WC run on HfTeF2 (space group P4/mmm) (remark: doubtful: the gap is so narrow that the bands may be crossed or inverted) finished: computed E_gap = 0.06 eV
TPSS run on ZrRu3Si2Ge2 (space group Pm) finished: computed E_gap = 0.00 eV